DFT results

crystal	space group	functional	remark	alloy formation enthalpy from the Pm-3m parent compounds Pd3Sn and Ni3Sn [meV/atom]
Ni2PdSn	P4/mmm, #123	SOGGA11	doubtful: the cell and its end members may not have kept one structure	6.691